{"compound": "In_Hf near the a-HfO2/a-In2O3 interface", "system": "distance to interface 1 = 1.3 Å, in a-HfO2, O coordination number 6", "method": "HISS", "remark": "one site in one model; shallow levels aren't counted", "most stable defect charge state with the Fermi energy at the amorphous In2O3 valence-band edge [e]": 1, "stable charge state at the CBM of amorphous In2O3 [e]": -1}